Simulation summary

Compound  Case  Method  Remark  Quadrupolar coupling C_Q(²H) [MHz]  Quadrupolar asymmetry parameter η<sub>Q</sub>
low-density a-InGaZnO<sub>4</sub> (ρ = 5.24 g/cm³)  H atom (neighbours Ga at 1.58 Å (which has 4 O); nearest O at 2.30 and 2.60 Å) at interstitial H (charge -1; as H on metal; nearest metals Ga at 1.6 Å, In at 2.7 Å, Ga at 2.7 Å, Ga at 2.9 Å and Zn at 2.9 Å)  r2SCAN meta-GGA  such values missed their lab check, which had only other elements; a learned potential made the glass; usually not the lowest form at this charge  0.067  0.10
amorphous In-Ga-Zn oxide (In:Ga:Zn = 2:2:1)  H atom (neighbours In at 1.75 Å (which has 4 O); nearest O at 2.50 and 2.70 Å) at interstitial H (charge -1; as H on metal; nearest metals In at 1.8 Å, Ga at 2.7 Å, In at 2.9 Å, Ga at 3.3 Å and Ga at 3.7 Å)  HSE06 on r2SCAN geometries  such values missed their lab check, which had only other elements; a learned potential made the glass; usually not the lowest form at this charge; includes a lasting rearrangement of the glass  0.056  0.05
non-crystalline In–Ga–Zn oxide with [In]:[Ga]:[Zn] = 1:3:6  H atom (of a hydroxyl; nearest O at 1.020 and 1.54 Å; its O has Zn at 1.94 Å (which has 4 O), Zn at 2.03 Å (5 O), Zn at 2.07 Å (4 O)) at interstitial H (charge +1; as a hydroxyl; nearest metals Zn at 2.2 Å, Zn at 2.4 Å, Zn at 2.4 Å, Ga at 2.6 Å and Zn at 2.8 Å)  HSE06 on r2SCAN geometries  such values missed their lab check, which had only other elements; a learned potential made the glass; includes a lasting rearrangement of the glass  0.150  0.06
amorphous Ga<sub>2</sub>O<sub>3</sub> (a-Ga<sub>2</sub>O<sub>3</sub>)  H atom (neighbours Ga at 1.54 Å (which has 3 O); nearest O at 2.81 and 2.85 Å) at an O vacancy holding one H (charge +1; as H on metal; the missing O was bonded to 3 Ga; nearest metals Ga at 1.7 Å, Ga at 2.5 Å, Ga at 2.6 Å, Ga at 3.6 Å and Ga at 3.6 Å)  r2SCAN meta-GGA  such values missed their lab check, which had only other elements; a learned potential made the glass; includes a lasting rearrangement of the glass  0.079  0.03
non-crystalline In–Ga–Zn oxide with [In]:[Ga]:[Zn] = 5:1:6  H atom (of a hydroxyl; nearest O at 1.011 and 1.61 Å; its O has Zn at 2.04 Å (which has 5 O), Zn at 2.09 Å (4 O), In at 2.22 Å (6 O)) at an O vacancy holding two H (charge +2; as one H on metal and a hydroxyl; the missing O was bonded to 2 In and 1 Ga; nearest metals Ga at 1.7 Å, In at 2.1 Å, Zn at 3.2 Å, In at 3.3 Å and Zn at 3.4 Å)  LAK on r2SCAN geometries  such values missed their lab check, which had only other elements; a learned potential made the glass  0.167  0.07
indium zinc oxide (amorphous, 5 In per 1 Zn)  H atom (neighbours Zn at 1.73 Å (which has 3 O), In at 1.95 Å (5 O); nearest O at 2.72 and 2.74 Å) at an O vacancy holding two H (charge +2; as one H on metal and a hydroxyl; the missing O was bonded to 4 In and 1 Zn; nearest metals Zn at 2.0 Å, In at 2.3 Å, In at 2.6 Å, In at 2.7 Å and In at 2.8 Å)  r2SCAN meta-GGA  such values missed their lab check, which had only other elements; a learned potential made the glass  0.044  0.60
non-crystalline In–Ga–Zn oxide with [In]:[Ga]:[Zn] = 5:1:3  H atom (neighbours In at 1.82 Å (which has 5 O), Zn at 1.99 Å (4 O); nearest O at 2.64 and 2.67 Å) at an O vacancy holding two H (charge 0; as two H on metals; the missing O was bonded to 2 In and 1 Zn; nearest metals In at 2.1 Å, In at 2.1 Å, Zn at 2.2 Å, In at 3.2 Å and Zn at 3.2 Å)  LAK on r2SCAN geometries  such values missed their lab check, which had only other elements; a learned potential made the glass  0.054  0.19
non-crystalline In–Ga–Zn oxide with [In]:[Ga]:[Zn] = 4:1:1  H atom (neighbours In at 1.82 Å (which has 4 O), In at 2.10 Å (5 O); nearest O at 2.67 and 2.69 Å) at an O vacancy holding two H (charge 0; as two H on metals; the missing O was bonded to 3 In and 1 Zn; nearest metals In at 2.1 Å, In at 2.1 Å, In at 2.1 Å, In at 3.3 Å and In at 3.8 Å)  LAK on r2SCAN geometries  such values missed their lab check, which had only other elements; a learned potential made the glass; includes a lasting rearrangement of the glass  0.041  0.60
non-crystalline In–Ga–Zn oxide with [In]:[Ga]:[Zn] = 1:1:2  H atom (of a hydroxyl; nearest O at 1.002 and 1.56 Å; its O has Zn at 1.89 Å (which has 4 O), Zn at 1.94 Å (4 O), In at 2.29 Å (6 O)) at interstitial H (charge -1; as a hydroxyl; nearest metals Zn at 2.6 Å, Zn at 2.6 Å, Ga at 2.6 Å, Ga at 2.6 Å and In at 2.9 Å)  HSE06 on r2SCAN geometries  such values missed their lab check, which had only other elements; a learned potential made the glass; metals trap two of the electrons, and in HSE06 such forms are almost never as stable as charge +1; includes a lasting rearrangement of the glass  0.182  0.05
amorphous In-Zn oxide (In:Zn = 1:1)  H atom (neighbours In at 1.75 Å (which has 3 O), In at 1.90 Å (4 O); nearest O at 2.31 and 2.71 Å) at interstitial H (charge -1; as H on metal; nearest metals In at 1.7 Å, In at 1.9 Å, In at 2.7 Å, In at 2.8 Å and In at 3.4 Å)  r2SCAN meta-GGA  such values missed their lab check, which had only other elements; a learned potential made the glass; usually not the lowest form at this charge  0.074  0.32
non-crystalline In–Ga–Zn oxide with [In]:[Ga]:[Zn] = 2:1:1  H atom (neighbours Zn at 1.90 Å (which has 4 O), In at 2.02 Å (5 O), In at 2.19 Å (4 O); nearest O at 2.73 and 2.82 Å) at an O vacancy holding two H (charge 0; as two H on metals; the missing O was bonded to 2 In and 2 Zn; nearest metals Zn at 2.0 Å, In at 2.1 Å, In at 2.2 Å, Zn at 2.5 Å and Zn at 3.4 Å)  LAK on r2SCAN geometries  such values missed their lab check, which had only other elements; a learned potential made the glass  -0.027  0.20
non-crystalline In–Ga–Zn oxide with [In]:[Ga]:[Zn] = 1:3:2  H atom (of a hydroxyl; nearest O at 0.983 and 1.83 Å; its O has Ga at 1.85 Å (which has 4 O), Zn at 2.00 Å (3 O)) at interstitial H (charge -1; as a hydroxyl; nearest metals Ga at 2.5 Å, Zn at 2.5 Å, Ga at 2.6 Å, In at 3.0 Å and Zn at 3.4 Å)  HSE06 on r2SCAN geometries  such values missed their lab check, which had only other elements; a learned potential made the glass; metals trap two of the electrons, and in HSE06 such forms are almost never as stable as charge +1  0.240  0.07
amorphous In-Ga-Zn oxide (In:Ga:Zn = 4:2:3)  H atom (neighbours In at 1.81 Å (which has 5 O), Zn at 1.99 Å (4 O); nearest O at 2.52 and 2.71 Å; H at 2.16 Å) at an O vacancy holding two H (charge 0; as two H on metals; the missing O was bonded to 3 In and 1 Zn; nearest metals Zn at 2.1 Å, In at 2.2 Å, In at 2.3 Å, In at 2.5 Å and Zn at 3.1 Å)  HSE06 on r2SCAN geometries  such values missed their lab check, which had only other elements; a learned potential made the glass  0.059  0.07
non-crystalline In–Ga–Zn oxide with [In]:[Ga]:[Zn] = 1:2:1  H atom (neighbours Ga at 1.61 Å (which has 3 O), In at 1.92 Å (4 O); nearest O at 2.56 and 2.60 Å) at an O vacancy holding one H (charge +1; as H on metal; the missing O was bonded to 1 In, 2 Ga and 1 Zn; nearest metals Ga at 1.8 Å, Ga at 2.1 Å, In at 2.2 Å, Zn at 2.4 Å and Zn at 3.6 Å)  r2SCAN meta-GGA  such values missed their lab check, which had only other elements; a learned potential made the glass  0.078  0.30
indium gallium oxide (amorphous, 1 In per 2 Ga)  H atom (neighbours Ga at 1.81 Å (which has 4 O), In at 1.87 Å (5 O); nearest O at 2.43 and 2.44 Å) at interstitial H (charge -1; as H on metal; nearest metals Ga at 1.8 Å, In at 1.9 Å, In at 2.7 Å, Ga at 2.9 Å and Ga at 3.4 Å)  LAK on r2SCAN geometries  such values missed their lab check, which had only other elements; a learned potential made the glass; usually not the lowest form at this charge  0.074  0.05
indium gallium oxide (amorphous, 1 In per 1 Ga)  H atom (of a hydroxyl; nearest O at 0.985 and 1.70 Å; its O has Ga at 1.91 Å (which has 5 O), Ga at 2.03 Å (5 O), In at 2.63 Å (7 O)) at interstitial H (charge -1; as a hydroxyl; nearest metals Ga at 2.5 Å, Ga at 2.5 Å, Ga at 2.5 Å, In at 2.5 Å and Ga at 3.1 Å)  LAK on r2SCAN geometries  such values missed their lab check, which had only other elements; a learned potential made the glass; metals trap two of the electrons, and in HSE06 such forms are almost never as stable as charge +1; includes a lasting rearrangement of the glass  0.224  0.07
gallium zinc oxide (amorphous, 5 Ga per 1 Zn)  H atom (of a hydroxyl; nearest O at 1.004 and 1.61 Å; its O has Ga at 1.89 Å (which has 5 O), Ga at 1.90 Å (5 O)) at interstitial H (charge +1; as a hydroxyl; nearest metals Zn at 2.4 Å, Ga at 2.6 Å, Ga at 2.6 Å, Zn at 2.8 Å and Zn at 2.8 Å)  LAK on r2SCAN geometries  such values missed their lab check, which had only other elements; a learned potential made the glass  0.176  0.12
non-crystalline In–Ga–Zn oxide with [In]:[Ga]:[Zn] = 3:1:2  H atom (of a hydroxyl; nearest O at 0.975 and 2.16 Å; its O has Zn at 1.94 Å (which has 4 O), Zn at 2.11 Å (4 O), In at 2.30 Å (6 O)) at interstitial H (charge +1; as a hydroxyl; nearest metals Zn at 2.3 Å, Zn at 2.5 Å, Zn at 2.5 Å, In at 2.6 Å and In at 2.7 Å)  HSE06 on r2SCAN geometries  such values missed their lab check, which had only other elements; a learned potential made the glass  0.267  0.01